DFT results

Measurements on SnO (P4/nmm) find an ionisation energy of 4.65 eV (film, p-type, measured in air, photoelectron spectroscopy in air). Calculations on a freestanding sheet of α-SnO in P4/nmm (2L) with BLYP yield an E_vac − E_VBM of 4.3 eV.
Calculations on Ga4CdAs4S(11-20) in R3m (t_film = 8.0 Å) with DFT-LDA yield an E_vac − E_VBM of 5.2 eV.
With revTPSS, we obtain for SnPb2Se3(11-20) in P-3m1 (t_film = 4.3 Å) an E_vac − E_VBM of 4.6 eV.
With r2SCAN+rVV10, we obtain for a freestanding sheet of BiSbTe3 in C2/m (layer count 1) an E_vac − E_VBM of 5.3 eV.